crystal, symmetry, case, method, result
orthorhombic Ta2NbWRu2 intermetallic, No. 65, at 5 GPa, MACE-MPA-0 (machine-learned potential), mean atomic volume 16.0 Å3/atom
monoclinic Sr2Mg2Ag4AlIn3, No. 8, -, r²SCAN, mean density of states in a window of roughly ±0.4 eV centred on E_F 0.382 states/eV per atom; highest Γ-point phonon frequency of the simulation cell 253.9 1/cm; ΔE_mix vs. P-3m1 SrMgAg2In2 and P-3m1 SrMgAg2Al2 2.390 meV/atom
orthorhombic BaSr2O3 (barium strontium oxide), No. 71, -, r²SCAN, mean atomic volume 18.5 Å3/atom
hexagonal ScTi5 intermetallic, No. 189, same cell size and shape as ScZr5, TM, mean density of states in a window of roughly ±0.2 eV centred on E_F 1.515 states/eV per atom